Task: estimate the r2SCAN+rVV10 result for a 2D sheet of GeSbGaTe₄.
Answer: E_form -0.1 eV/atom

Task: estimate the GGA-PBEsol result for aluminum phosphide (AlP) (space group P6₃/mmc, #194).
Answer: E_form -0.3 eV/atom
Measurements on AlP (F-43m) find a formation enthalpy of -39.8 kcal/mol, or -0.863 eV/atom (298 K).

Task: estimate the GGA-PBEsol result for Mg₄ZrNbFe₂Rh₈ (space group I4/mmm, #139).
Answer: E_form -0.5 eV/atom

Q: What does GGA-PBEsol give for Zr₄PbSiN₂ (space group P2/m, #10)?
A: The E_form is -1.1 eV/atom.

Q: What does r2SCAN+SOC give for the hafnium vanadium nitride HfV₂N (space group P4/nmm, #129)?
A: The E_form is -1.0 eV/atom.

Task: estimate the HSE result for NiAgCu6 (space group Pmm2).
Answer: E_form 0.1 eV/atom

Q: What does SOGGA give for SnSi6C3Ge4 (space group R3m) (remark: doubtful: it includes the strain energy of another functional's geometry)?
A: The E_form is 0.3 eV/atom.

Task: estimate the DFT-LDA result for the Ti-Ga compound Ti₅Ga₃ (space group Cmmm, #65).
Answer: E_form -0.5 eV/atom

Q: What does DFT-LDA give for RuW₃C₂N₂ (space group P3m1, #156) (remark: doubtful: it includes the strain energy of another functional's geometry)?
A: The E_form is -0.2 eV/atom.

Task: estimate the MACE-MPA-0 (machine-learned potential) result for Cu₃Cd₂AsO₆ (space group C2/m, #12).
Answer: E_form -1.0 eV/atom

Task: estimate the N12 result for PbHg4S5 (space group I4/mmm).
Answer: E_form 0.0 eV/atom

Q: What does WC give for ZrPt5Ag2 (space group I4/mmm) (remark: doubtful: it includes the strain energy of another functional's geometry)?
A: The E_form is -0.5 eV/atom.